* GeAs2Se4 (P42/m): HSE06 theoretical bandgap energy 2.29 eV
* Na2Li7Mg3Au6In3Sn3 (P3m1): r²SCAN+rVV10 bulk modulus B 60 GPa
* FeGe16O48PSi6 (P1): HSE06 theoretical bandgap energy 4.77 eV
* Al9LiMg2Sb8Te4 (I222), (031) surface plane: r²SCAN+rVV10 surface energy 0.64 J m⁻²
* N30Ti29 (P4/m): r2SCAN theoretical bandgap energy 0.00 eV
* NiYZn11 (C2/m), (111) surface plane, treated as non-magnetic: r2SCAN surface energy 1.24 J m⁻²
* In10Rb4Sc19 (P-3m1): r²SCAN+rVV10 formation energy -0.38 eV per atom
* FeGa2O4 (I41/amd): r²SCAN+U G-modulus 70 GPa, tensile modulus 188 GPa
* Tm3TaPt12 (P4/mmm): r2SCAN (remark: 4f moments left out) net magnetic moment μ 0.00 Bohr magnetons per atom
* Ba4IrO7 (P-1): r2SCAN D_calc 6.59 g/cm^3, ΔE vs. competing phases 11 meV/atom, cohesive energy per atom 5.23 eV per atom
* F9K8O6Ta2Tl3 (I4mm): r2SCAN net magnetic moment μ 0.00 Bohr magnetons per atom
* zirconium monosilicide (Fm-3m), (100) surface plane: r2SCAN E_vac − EF 4.48 eV
* BiPb2RbSe4 (Pmm2): r²SCAN+rVV10 D_calc 7.00 g/cm^3, ΔE vs. competing phases 114 meV/atom, cohesive energy per atom 3.23 eV per atom
* B4BeW4 (Cmcm): PBEsol D_calc 14.69 g/cm^3, ΔE vs. competing phases 34 meV/atom, N(EF) 0.32 per eV per atom
* As2Ca3Cd2Se2 (R-3m): a fit to the RPA's screening (on r²SCAN's bands) range-separation parameter 1.22 Å⁻¹
* BeGeO6Te (P42nm): DD-r²SCANH with spin-orbit coupling theoretical bandgap energy 4.78 eV
* gamma-cobalt(II) orthosilicate: r²SCAN+U theoretical minimum direct energy gap 2.61 eV
* Ba2AsSe (I41/amd): r2SCAN theoretical bandgap energy 0.59 eV
* Bi6Mg16O25 (C2/m): r²SCAN+U formation energy -2.47 eV per atom
* AlVO4 (Cmcm), ion: H, by: interstitial, directions: 1: r²SCAN+U (on a learned potential's structures, which DFT didn't relax again where its forces were small, with any size correction from that potential's own relaxations) (remark: here with no correction for the supercell's size) interstitial H migration barrier along the lowest-energy path 0.26 eV
* Ti3SnO8 (P2): r²SCAN+rVV10 G-modulus 93 GPa, tensile modulus 246 GPa
* Ge3Nb4Sc (I4/mcm): r2SCAN G-modulus 89 GPa, tensile modulus 226 GPa
* CuGaSiTe4 (I-4), Sb at the Te position (Sb_Te): derived from HSE06, and from the study of a defect (r²SCAN, against HSE06's band edges) energy distance of the dopant acceptor level from the valence or conduction band edge, whichever is closer 0.49 eV
* AgTe (P-421m), (001) surface: r²SCAN+D4 E_vac − EF 4.62 eV
* Au11C8PtTa4Ti8 (R-3m): r2SCAN G-modulus 77 GPa, tensile modulus 203 GPa
* AlBeO4Tl (Pnma): the study of doping limits (r²SCAN, against HSE06's band edges) EF − EV at the p-type doping limit 0.96 eV, n-type Fermi-level limit below EC -0.19 eV
* Ag11AlAs3GdSe16 (Pm): r²SCAN+rVV10 mean atomic volume 25.3 Å³/atom
* Ge6PoS23Si6 (P1): G0W0 from r²SCAN, before the exciton theoretical QP gap Eg (G₀W₀, no e–h interaction) 3.00 eV
* Mo5ReSi2 (P4mm): PBEsol D_calc 10.39 g/cm^3, ΔE vs. competing phases 143 meV/atom, N(EF) 0.60 per eV per atom
* NbOsTi4 (C2/m), neutral Nb vacancy (V_Nb): r2SCAN total magnetic moment change ΔM upon vacancy formation 6.2 μ_B
* Ca2O12Si3V2 (I41/acd): a learned potential, on a structure that the potential relaxed and DFT didn't equilibrium volume V0 from ML force field relaxation only (no DFT relaxation) 10.97 Å³/atom, E_f (MLIP energy and geometry, not DFT-relaxed) -3.021 eV per atom, energy relative to competing phases from a machine-learning potential, on a geometry optimized with the potential but not with DFT 89 meV/atom
* H3LiO6Sn2 (Cm), (001) surface plane: r²SCAN+rVV10 surface energy 0.76 J m⁻²